Computed values

We ran MS2 on In2GaAlO6 in Cm and found that its harmonic average of the effective mass of holes over crystal directions is 2.052 m₀.